Computed values

We ran SevenNet-l3i5 (machine-learned potential) on Mg2GaAl3O8 (R3m) (-2.4% biaxial strain in the (10-10) plane) and found that its elastic strain energy is 12.80 meV/atom and its average in-plane stress (tensile positive) is -8.833 GPa.
We ran SOGGA11 on In4GaN5 (I-4) (+1.2% biaxial strain in the (001) plane) and found that its elastic strain energy is 1.537 meV/atom and its average in-plane stress (tensile positive) is 1.407 GPa.